Computed values

At the r²SCAN+rVV10 level, HoDyCBr$_{2}$ [P3m1, trigonal] shows an electron mass m* in the basal (ab) plane of 0.34 m_0 and a c-axis electron effective mass of 2.4 m_0.
At the r2SCAN level, Al$_{7}$PdCa$_{2}$ [P$\bar{4}$m2, tetragonal] shows a Fermi-level density of states of 0.31 per eV per atom.
At the r2SCAN level, Fe$_{3}$Mn$_{3}$MgP$_{4}$ [P$\bar{6}$m2, hexagonal] shows a real part ε$_{1}$ of the complex permittivity for 633 nm light of 8.6 and an ε″(633 nm) of 18.
According to r2SCAN, Pd$_{9}$Zr$_{2}$Y [P4/mmm, tetragonal] has a worst-axis resistivity scaling figure of merit ρ$_{0}$ × λ of 41.1 ×10⁻¹⁶ Ω m².
According to r²SCAN+U, NaMoF4 [P21/c] has an average spin moment per Mo atom including induced moments of 3 μ_B.
According to r²SCAN+rVV10, C30H26Cu3N4O10 [P-1] has a Curie-Weiss temperature θ$_{CW}$ of -87 K.
According to r2SCAN, ordered AuGaSe$_{0.5}$S$_{1.5}$ [C2, monoclinic] has an effective mass of electrons of 0.24 m_0.
At the r2SCAN level, CuCaBaS$_{3}$ [C2/m, monoclinic] shows an avg. Bader vol. (Ba) of 26.6 Å3, an avg. Bader vol. (Ca) of 12.9 Å3, an avg. Bader vol. (Cu) of 13.3 Å3 and an avg. Bader vol. (S) of 30.7 Å3.
At the r2SCAN level, the 121Sb Mössbauer spectrum of Y2ScCSb [P4/mmm] shows a chemical isomer shift of antimony with respect to InSb of 1.84 mm/s, a quadrupole coupling eQV_zz at the Sb site of 3.66 mm/s, an electric field gradient (EFG) V$_{zz}$ at antimony nuclei of -8.35 ×10²¹ V/m² and a Sb quadrupolar asymmetry parameter η$_{Q}$ of 0.00.
According to HSE06, LiMoO$_{6}$P [Pbcn, orthorhombic] has a theoretical band gap of 4.04 eV.
According to r2SCAN, GaAg$_{8}$ [I4/mmm, tetragonal] has a C11 of 156 GPa, a C12 of 61.1 GPa, a C13 of 90.7 GPa, a C33 of 121 GPa, a C44 of 40.6 GPa and a C66 of 11.0 GPa.
According to r²SCAN+rVV10, TlScTe2 [P63/mmc] has a ⟨q$_{Bader}$⟩(Tl) of 0.50 e, a ⟨q$_{Bader}$⟩(Sc) of 1.69 e and a ⟨q$_{Bader}$⟩(Te) of -1.10 e.